First-principles data

formula	symmetry	system	method	remark	calculated band gap [eV]	measured
RbSeO4F	P-1, no. 2	in the RbSO4F lattice	M08-SO	-	9.09	-
MoCo3Si4	R3, no. 146	+3% biaxial strain in (10-10), no Poisson relaxation	GAM	-	0.00	-
C4H4I2	P-1, no. 2	-	DD-RSH-CAM	-	4.89	-
C4H7I2NS2	Cc, no. 9	-	DSH+SOC	-	4.06	-
GeSb6S10	R-3m, no. 166	P = 1 GPa	HSE06	-	0.67	-
C6Br8O4	P-1, no. 2	P = 3 GPa	DD-r2SCANH	-	4.07	-
B1 indium phosphide	-	uniaxial strain ∥ [110]: +2.4%, transverse dimensions constant	HSE06	-	0.00	unstrained InP (F-43m): band gap = 1.34 eV (298 K)
NbTe4 (niobium tetratelluride)	P4/mcc, no. 124	ε_[001] = +0.75%, uniaxial	TM	-	0.00	unstrained NbTe4 (P4/mcc): band gap = 0 eV (metallic, no gap)
mawsonite Cu6Fe2SnS8	-	-1.5% biaxial strain parallel to (001)	GGA-PBEsol	not the ground state	0.00	-
B2 RuGa	-	+1.5% biaxial strain in (001), no Poisson relaxation	HSEsol	-	0.00	-
C10H12P2	P-1, no. 2	-	HSE06+D3(BJ)	-	3.39	-
VTaNbN3	P3m1, no. 156	-	GGA-PBEsol	-	0.00	-
In2GaP2As	Immm, no. 71	P = 5 GPa	HSE06	-	0.00	-
Sb2Au2Sn	P3m1, no. 156	-	HSE06	-	0.00	-
ScPt5As	P4/mmm	on the lattice of YPt5As	HSE06	-	0.00	-
Pt2ZnGe2	P-3m1, no. 164	P = 6 GPa	HSE03	-	0.00	-
La2MoWN6	R3	-	HSE06	-	2.02	-
CuPtF6	P-1, no. 2	-	HSE06	-	3.49	-
InPbIO6	P312	-	B3LYP	-	3.35	-
BaSbH	P1	-1.5% biaxial strain in the (010) plane	r²SCAN	-	0.60	-
Ni3GeSi2	Pmm2, no. 25	strained +2.25% in shear between [001] and [100]	r²SCAN	-	0.00	-
In2SnS	P1, no. 1	-	GGA-PBEsol	-	0.00	-
MgTiN2	P3m1, no. 156	-	DD-r2SCANH	-	2.64	-
Cu2HgGeS4	Fmm2	-	GGA-PBEsol	doubtful: the gap is so narrow that the bands may be crossed or inverted	0.03	Cu2HgGeS4 (high-temperature orthorhombic, Pmn21): band gap = 1.6 eV
CH7N7O4	Pc, no. 7	+1.5% biaxial strain in (001), no Poisson relaxation	r2SCAN+D4	-	2.80	-
Te2Se	P63mc	+3% uniaxial strain along [0001]	LDA	-	0.52	-
CdAs2 (cadmium diarsenide)	I4_122, no. 98	+0.8% biaxial strain parallel to (100)	HSE06	-	0.87	unstrained CdAs2 (tetragonal, I4122): band gap = 1.0 eV
CsTlAg2Br4	I222, no. 23	-	HSEsol	-	3.30	-
Ta2TiSi2C5	P3m1, no. 156	P = 15 GPa	r2SCAN+rVV10	-	0.00	-
CI3F	Pnma, no. 62	P = 6 GPa	HSE06+D3	-	2.62	-
C2H6IAs	Pbca, no. 61	-	LDA	-	2.76	-
Ta11W	Cmmm, no. 65	-	r²SCAN	-	0.00	-